Calculated properties

crystal & symmetry & method & result \\
\hline
Nb$_2$Te$_3$ & P2$_1$/m & r2SCAN & density of states at the Fermi level with spin-orbit coupling 0.42 per eV per atom \\
Ca2Ga5Sn & Cmcm & r2SCAN & density of states at the Fermi level with spin-orbit coupling 0.30 per eV per atom \\
CoNi2Pt9 & P4/mmm & r2SCAN & density of states at the Fermi level with spin-orbit coupling 1.24 per eV per atom; atomisation energy per atom including spin-orbit effects 5.10 eV atom⁻¹ \\
Sr$_2$PdPt$_3$ & R$\bar{3}$m & r2SCAN & density of states at the Fermi level with spin-orbit coupling 0.64 per eV per atom \\
orthorhombic Y-Pt-Ag-Al compound Y₂PtAgAl₄ & No. 38 & r2SCAN & density of states at the Fermi level with spin-orbit coupling 0.26 per eV per atom \\
MgCoSn2 & Cmcm & r2SCAN & density of states at the Fermi level with spin-orbit coupling 0.38 per eV per atom \\
Ag$_3$SnSb & P2$_1$/m & r2SCAN & density of states at the Fermi level with spin-orbit coupling 0.36 per eV per atom \\
TaMnSi & Amm2 & r2SCAN & density of states at the Fermi level with spin-orbit coupling 0.51 per eV per atom; atomisation energy per atom including spin-orbit effects 5.69 eV atom⁻¹ \\
Sc$_7$Pd$_2$TeSe & Imm2 & r2SCAN & density of states at the Fermi level with spin-orbit coupling 0.84 per eV per atom \\
Bi$_2$CuRhO$_6$ & P2$_1$/c & r2SCAN & density of states at the Fermi level with spin-orbit coupling 0.34 per eV per atom \\
Ta$_2$NbMo$_2$ & C2/m & r2SCAN & density of states at the Fermi level with spin-orbit coupling 0.75 per eV per atom \\
Sr$_2$PdAu$_3$Al$_4$ & P$\bar{4}$m2 & r2SCAN & density of states at the Fermi level with spin-orbit coupling 0.45 per eV per atom \\
TaAl & Cmcm & r2SCAN & density of states at the Fermi level with spin-orbit coupling 0.46 per eV per atom; atomisation energy per atom including spin-orbit effects 5.82 eV atom⁻¹ \\
BaNi$_3$Sn$_2$ & P6$_3$/mmc & r2SCAN & density of states at the Fermi level with spin-orbit coupling 0.62 per eV per atom \\
Ca$_8$AuGa$_2$ & C2/m & r2SCAN & density of states at the Fermi level with spin-orbit coupling 0.54 per eV per atom \\
TlAg$_2$Np$_3$S$_8$ & R3m & r2SCAN+rVV10 & density of states at the Fermi level with spin-orbit coupling 0.22 per eV per atom \\